Calculated properties

When YLuTa<sub>2</sub>N<sub>4</sub> (P-3m1, No. 164) (3:3 superlattice) is calculated with PBEsol, the E<sub>f</sub> is -1.69 eV per atom.
When wurtzite-derived Mg<sub>2</sub>PN<sub>3</sub> is calculated with HSE06, the electron effective mass m* is 0.40 mₑ.
When LuScSe<sub>4</sub> (P4mm, No. 99) (3:3 superlattice) is calculated with PET-OMat-S (machine-learned potential), the E<sub>f</sub> is -1.36 eV per atom.
When Ba<sub>2</sub>MgZnN (P4/mmm, No. 123) is calculated with r2SCAN, the volume per atom is 27.6 Å^3/atom.